4H-SiC [P63mc], Hg on Si's site, 4H polytype, charge +1, spin 3/2, on the hexagonal site of Si, about C3v symmetry, nucleus: Si with 4 C at 1.88 to 1.89 Å, 3.36 Å from the atom with the most spin, mean of 3 alike
functional: DFT-HSE06
remark: the isotropic part lacks core polarization
²⁹Si isotropic hyperfine coupling constant: 1.27 MHz
anisotropic ²⁹Si hyperfine constant b (A∥ = a + 2b): -0.12 MHz

diamond cubic silicon [Fd3̄m, no. 227], Ga-S pair (Ga_Si–S_Si), charge 0, spin 1/2, about C3v symmetry, nucleus: Si with 4 Si at 2.35 to 2.37 Å, 3.78 Å from the atom with the most spin, mean of 6 alike
functional: DD-PBE0 on HSE06 geometries
remark: probably depends on the cell's size; the isotropic part lacks core polarization
²⁹Si isotropic hyperfine coupling constant: -16.5 MHz
anisotropic ²⁹Si hyperfine constant b (A∥ = a + 2b): -0.83 MHz